First-principles data

Formula & Space group & Theory & Remark & Static dielectric constant \\
\hline
ZrSSe & #156 & PBE+D3(BJ) & doubtful & 43.7 \\